| Formula | Space group | System | Theory | Remark | Ordinary weak-field Hall coefficient at 295 K (negative if electron-like) (field along a) [×10⁻¹⁰ m³/C] | Ordinary weak-field Hall coefficient at 295 K (negative if electron-like) (field along c) [×10⁻¹⁰ m³/C] | Ordinary weak-field Hall coefficient at 295 K (negative if electron-like) (averaged over directions) [×10⁻¹⁰ m³/C] |
|---|---|---|---|---|---|---|---|
| D023-Ga3Zr | No. 139 | r2SCAN lattice parameters and atomic positions | LAK + Boltzmann transport with a constant relaxation time | the same calculation in r2SCAN missed its lab check on Hall coefficients for a constant mean free path; so anisotropic that a polycrystal's value can lie far from the mean | -4.40 | -2.06 | -3.62 |